Crystal	Symmetry	Case	Functional	Remark	Result
AgBGeO4	I-4, No. 82	-	HSE06 hybrid DFT	-	volume 12 Å³/atom
ruthenium iron aluminum carbide (RuFe2AlC)	P4/mmm, No. 123	uud state	N12	-	magnetic moment 0.1 μB/atom
BaGa2P2O7	R32, No. 155	constrained to the BaGa2B2O7 lattice	HSE06 hybrid DFT	doubtful: a control may not isolate what it is meant to, or may not be quite as described	mean distance from the P site to its 3 nearest neighbours 1.611 Å
ZnGeO3	R32	-	DFT (PBEsol)	-	shear modulus (Hill average) 72.13 GPa; Young's modulus (Hill average) 193.1 GPa; elastic constant C11 319.6 GPa; elastic constant C12 184.3 GPa; elastic constant C13 114.6 GPa
Au9CuNi2 intermetallic	Cmmm, No. 65	-	DFT (PBEsol)	-	density of states within about 0.4 eV of the Fermi level 0.559 states/eV per atom; shear modulus (Hill average) 35.64 GPa; Young's modulus (Hill average) 100.3 GPa; Poisson's ratio (Hill average) 0.407; longitudinal speed of sound in a polycrystal 3.602 km/s; transverse speed of sound in a polycrystal 1.426 km/s
cobalt gallium germanide (CoGaGe)	P4/nmm, No. 129	ε_biax = +2.4% in the (001) plane	rMS-RPBEl	-	density of states within about 0.2 eV of the Fermi level 0.335 states/eV per atom; spin polarisation near the Fermi level 13.44 %; largest spin moment on one atom 0.682 μB
ZrMnIrSn intermetallic	F-43m, No. 216	constrained to the TiMnIrSn lattice	MACE-MPA-0 (machine-learned potential)	-	bulk modulus 256 GPa
Na2La2AsCl5	I4/mmm	-	rev-vdW-DF2	doubtful: the gap is so narrow that the bands may be crossed or inverted	calculated band gap 0.1 eV
Sn2H7N3O2	P-1, No. 2	-	HSE06+D3(BJ)	-	calculated smallest direct gap 4.162 eV
Ti3V3Ir2 intermetallic	R32, No. 155	-	OFR2	-	density of states within about 0.2 eV of the Fermi level 0.881 states/eV per atom
CaPdSn2 intermetallic	Cmcm, No. 63	-	r2SCAN meta-GGA	-	calculated band gap 0.0 eV
Cu2Al5 intermetallic	I4/mmm, No. 139	ε_biax = -0.75% in the (100) plane	DFT (PBEsol)	-	volume 14 Å³/atom
Ni3Rh5	P4/mmm	-	BEEF-vdW	doubtful: it includes the strain energy of another functional's geometry	formation energy 0.1 eV/atom
CuAsTe	Pbcn, No. 60	constrained to the CuAsSe lattice	TM	-	calculated band gap 0.0 eV
SrCaIrGaO6	Cm, No. 8	-	DFT (PBEsol)	-	magnetic moment 0.2 μB/atom
FeZnPb2O6	R3	-	HSE06 hybrid DFT	-	calculated band gap 0.0 eV
B7N4P3	I-4m2	+3% uniaxial strain along [100]	HSE06 hybrid DFT	-	lattice constant c 27.79 Å; density 3.247 g/cm³; mean distance to the nearest neighbour 1.724 Å; shortest distance from B to its first shell of neighbours 1.642 Å; longest distance from B to its first shell of neighbours 1.867 Å; mean transverse strain -0.417 %
scandium indium sulfide (Sc2InS)	P63/mmc, No. 194	-	r2SCAN meta-GGA	-	bulk modulus 82 GPa
CSe2	P42/mnm	at 4 GPa	rVV10	-	lowest optical phonon at the zone centre (negative if imaginary) 57.21 cm⁻¹
magnesium manganese chloride (Mg2MnCl6)	C2/m, No. 12	NM calculation	r2SCAN meta-GGA	doubtful: it includes the strain energy of another functional's geometry	energy relative to the ferromagnetic start 3309 meV per Mn atom
ZnCoCr3AlSe8	R3m, No. 160	-	r2SCAN meta-GGA	not the ground state	volume 21 Å³/atom
barium copper silicide (BaCu2Si)	P63/mmc, No. 194	-	r2SCAN meta-GGA	-	formation energy -0.3 eV/atom
nickel boride (Ni4B3)	Pnma, No. 62	P = 3 GPa	SCAN	-	density of states within about 0.4 eV of the Fermi level 0.323 states/eV per atom
YIr2In intermetallic	P63/mmc, No. 194	uniaxial strain ε = +4.5% along [1-100]	r2SCAN meta-GGA	-	lattice constant a 4.664 Å; lattice constant c 8.814 Å; density 12.21 g/cm³; mean distance to the nearest neighbour 2.695 Å; shortest distance from Ir to its first shell of neighbours 2.539 Å; longest distance from Ir to its first shell of neighbours 3.430 Å